Calculated properties

Task: estimate the DFT-PBEsol result for ZrSiO4 in P21/m, No. 11.
Answer: mass density 4.730 g/cm3, nearest-neighbor distance averaged over all atoms 1.739 Å, a-axis length 5.354 Å, lattice parameter b 3.584 Å, cell parameter along the c axis 6.845 Å and conventional unit cell angle β 101.5 deg
When ZrSiO4 (phase not stated) is measured, the density is 4.7 g/cm³.

Q: What does vdW-DF-C09 give for ordered Zr0.25Ti0.75O2 in Cm, No. 8 (+3% biaxial strain in the (010) plane)?
A: The calculated bandgap is 2.53 eV.

Q: What does PET-OMAD-S (machine-learned potential) give for ordered Mg0.4Zn0.6O in C2/m, No. 12 (+1.5% shear strain between [010] and [100])?
A: The E_strain is 0.757 meV/atom and the τ is 1.700 GPa.

Q: What does DFT (LDA) give for ordered Sn0.25Si1.25Ge0.5C in P3m1, No. 156 (+2.4% uniaxial strain along [1-100], other dimensions held)?
A: The calculated bandgap is 0.00 eV.

Task: estimate the SevenNet-l3i5 (machine-learned potential) result for Ba2TiTaO6 in P4/mmm.
Answer: average volume per atom 13.7 Å³ per atom

Q: What does DFT-PBEsol give for ordered Ga0.75Al0.25N in P-43m, No. 215 (+1.6% biaxial strain in the (001) plane)?
A: The E_strain is 4.366 meV/atom and the mean in-plane stress σ∥ (positive = tensile) is 3.937 GPa.

Q: What does DFT-PBE give for GaAlO3 in R32, No. 155 (at 2.5 GPa)?
A: The a-axis length is 4.924 Å, the cell parameter along the c axis is 13.31 Å, the mass density is 5.159 g/cm3, the nearest-neighbor distance averaged over all atoms is 1.907 Å, the shortest center-to-vertex distance in the Al coordination polyhedron is 1.881 Å and the maximum first-shell bond length around aluminum is 1.992 Å.

Task: estimate the DFT-PBE result for a two-dimensional (2D) nanosheet of Ge.
Answer: electron work function 4.72 eV

Task: estimate the SevenNet-0+D3(BJ) (machine-learned potential) result for Mg2ZrSiO6 in R3, No. 146.
Answer: lowest zone-center optical phonon frequency (negative if imaginary) 186.5 1/cm

Q: What does GFN1-xTB (tight binding) give for ordered Sn0.125Si0.875C in P3m1, No. 156?
A: The polycrystalline transverse sound velocity is 5.853 km/s and the Debye temperature from elastic constants is 855.7 K.

Q: What does rev-vdW-DF2 give for SbBP2 in P3m1, No. 156?
A: The N(E) within ~0.4 eV of EF is 0.273 states/eV per atom.

Q: What does DFT-r2SCAN give for ordered GaP0.5As0.5 in Pmn21, No. 31 (+2% biaxial strain in the (001) plane)?
A: The maximum first-shell bond length around gallium is 2.470 Å and the strain along the (001) plane normal is -1.726 %.